Q: What does r2SCAN+SOC give for a neutral Ta vacancy (site 3 of 3) in Ta3MoAs3P in Cm (24-atom cell)?
A: The density of states within about 0.4 eV of the Fermi level is 0.337 states/eV per atom.

Q: What does OFR2 give for a neutral Va(Ru) center in P₂Ru₂Sc in I4/mmm (25-atom supercell)?
A: The density of states within about 0.4 eV of the Fermi level is 0.424 states/eV per atom.

Task: estimate the DFT-PBEsol result for a neutral Va(La) center (12-fold site) in La₂Pt₃Zn₂ in P2₁/m (28-atom supercell).
Answer: mean outward shift of the defect site's first shell of neighbours -0.117 Å and largest shift of a host atom 0.289 Å

Task: estimate the DFT (LDA) result for LaPdGaAl in R3m.
Answer: calculated band gap 0.00 eV

Q: What does DFT-PBEsol give for Hf₂Sn in I4/mcm?
A: The lowest optical phonon at the zone centre (negative if imaginary) is 38.60 cm⁻¹.

Q: What does MACE-MPA-0 (machine-learned potential) give for HgS₃Zn₂ (100) in Imm2 (5.8 Å thin film)?
A: The surface energy is 0.34 J/m2.

Task: estimate the DFT-HSE06 result for a Sn(Ga) center (site 2 of 3) in AuCa₂Ga₄Pd₃ in C222 (on 1 of 12 sublattice sites) (remark: doubtful: the cells may differ in a second way, such as a distortion that only some of them made, so their differences needn't come from the stated change).
Answer: density of states within about 0.4 eV of the Fermi level 0.414 states/eV per atom

Task: estimate the DFT-r2SCAN result for a neutral Va(Au) center (site 4 of 5) in Au₁₂InPd₃ in P4/mmm (32-atom supercell).
Answer: mean outward shift of the defect site's first shell of neighbours -0.042 Å and largest shift of a host atom 0.106 Å